Simulation summary

- tetragonal NbCr$_7$ (I4/mmm): r²SCAN-L enthalpy of formation 0.1 eV atom⁻¹
- orthorhombic SrCuO$_2$, +1.2% shear, axes [010] and [001]: DFT-r2SCAN density of electronic states g(E) within roughly 0.2 eV on either side of the Fermi level 0.168 states/eV per atom, strain energy 0.503 meV atom⁻¹, shearing stress 0.942 GPa